Computed values

Q: What does rev-vdW-DF2 give for CHCHCCH₂O/Ru(101̄1)?
A: The q_ads (Bader) is -1.07 e, the Δφ on adsorption at 0.93 nm² per adsorbate is -0.60 eV and the top harmonic vibrational frequency of the adsorbed species is 2974 cm⁻¹.

Task: estimate the rev-vdW-DF2 result for Al(Me-amd)(CH3) adsorbed on Rh(111) (Me-amd: N,N'-dimethylacetamidinate).
Answer: q_ads (Bader) 0.50 e, Δφ on adsorption at 1.01 nm² per adsorbate -1.13 eV and top harmonic vibrational frequency of the adsorbed species 3041 cm⁻¹